When Ca2MnIrO6 (P2_1/m) is calculated with r2SCAN+U, the electron effective mass along a direction 6° from [10−1] is 1.1 m_0, the b-axis electron effective mass is 3.2 m_0 and the electron effective mass along a direction 3° from [101] is 5.9 m_0. We ran r2SCAN on rubidium strontium fluoride (P4/mbm) and found that its effective mass of electrons in the (001) plane is 0.51 m_0 and its electron effective mass along [001] is 0.57 m_0. We ran r2SCAN on BaSrNF (R3m) and found that its effective mass of electrons in the (001) plane is 0.48 m_0 and its electron effective mass along [001] is 0.71 m_0. When SrCrO4 (I41/amd) is calculated with r2SCAN, the effective mass of electrons in the (001) plane is 1.6 m_0 and the electron effective mass along [001] is 1.6 m_0.